Task: estimate the r2SCAN result for β-Ga2O3 (space group C2/m) doped with 9.5×10²⁰ cm⁻³ H substituting for 1.67% of the O (ordered array of neutral impurities, 3 nearest-neighbor Ga of which 1 tetrahedral, pure host's r2SCAN lattice, local symmetry Cs, spin-orbit coupling neglected) (remark: not checked against measurements; another form is close in energy, and other methods may prefer it).
Answer: EF − EC (undoped host with the same number of electrons in jellium) 1.046 eV

Task: estimate the DD-PBE0 on HSE06 geometries result for the Ti_{Hf}-V_{O} associate in m-HfO2 (charge 0, spin 1, on the O site with 3 Hf at a mean 2.08 Å, about C1 symmetry, nucleus: O with 4 Hf at 2.12 to 2.32 Å, 4.33 Å from the atom with the most spin).
Answer: ¹⁷O isotropic hyperfine coupling constant -5.45 MHz, electron–nuclear dipolar coupling constant T for ¹⁷O (A∥ = A_iso + 2T) -1.89 MHz, ¹⁷O quadrupolar coupling constant CQ -0.89 MHz and net unpaired spin inside the atomic Voronoi polyhedron 0.060 electrons

Q: What does r2SCAN give for a Zn atom (bonded to 4 O; 3.37 Å from the defect) at an O vacancy holding one H (charge +1; as H on metal; the missing O was bonded to 1 Ga and 3 Zn; nearest metals Ga at 1.7 Å, Zn at 1.9 Å, Zn at 2.5 Å, Zn at 2.6 Å and Zn at 3.2 Å) in amorphous indium gallium zinc oxide with an atomic ratio of In:Ga:Zn = 1:1:4 (remark: such values missed their lab check; a learned potential made the glass; includes a lasting rearrangement of the glass; the sign means little, as η is near 1)?
A: The C_Q(⁶⁷Zn) is -15.6 MHz and the ηQ is 0.93.

Q: What does scalar-relativistic CCSD(T) give for the neon–thallium neutral-atom pair in isolation (spin-polarized (unrestricted), lowest state found) (remark: unlike r2SCAN's)?
A: The net number of unpaired spins at a separation of 0.9 Å is 1 and the net number of unpaired spins at a separation of 1.1 Å is 1.

Task: estimate the r²SCAN on r²SCAN+rVV10 geometries result for a surface Mo atom (bonded to 10 Mo, and to O of the adsorbate; 0.1 Å above the adsorbate-free surface's top heavy atom; one of 2 alike) beside intact adsorbed EtOH on adsorbate-free Mo (110) facet (areal coverage of 0.89 per square nanometer).
Answer: ground-state Bader charge of Mo 0.09 e and Bader charge of Mo with the core hole (hole charge included) -0.33 e

Task: estimate the r2SCAN result for the bound vacancy–nitrogen pair in Ir (space group Fm-3m) (vacancies in thermal equilibrium, NH3 and H2 partial pressures of 1 bar each, neglecting compound formation) (remark: not checked against measurements).
Answer: log10 of the nitrogen solubility (atoms per host atom) at 100 °C -57.8, log10 of the nitrogen solubility (atoms per host atom) at 400 °C -31.1 and log10 of the nitrogen solubility (atoms per host atom) at 800 °C -18.5

Q: What does ωB97M-V/C-PCM//B3LYP-D4 give for the aqueous cleavage of the Si-Si bond of Si(OSiH3)3-SiH3 (a cluster model of silicon under its native oxide) by water (associative reaction in pure water with 3 more waters included explicitly) (remark: this method missed its lab check)?
A: The ΔG(isolated reactants → IM3) at 25 °C (bond broken and new group on the center in IM3) is 96.6 kJ mol⁻¹ and the ΔGPC relative to isolated reactants (T = 25 °C) is -93.0 kJ mol⁻¹.

Q: What does PBEsol ΔSCF on r²SCAN+rVV10 geometries give for an O atom (in HMoO3; bonded to H and Mo; accepting an H bond from O, donating an H bond to O) of the adsorbed product of the step O-MoO2Cl* + H2O → O-MoO2(OH)* + HCl (earlier: MoO2Cl2 binds at O-H and loses Cl as HCl) on amorphous InGaZnO4 surface at a coverage of 6.9 OH per nm² (areal coverage of 0.86 per square nanometer) (remark: not checked against measurements; one small patch, and a learned potential made the glass; the surface is metastable, as it has a lower form; the product may have lower forms)?
A: The O 1s binding energy shift relative to O bonded to Mo in gas-phase MoO2Cl2 is -2.02 eV.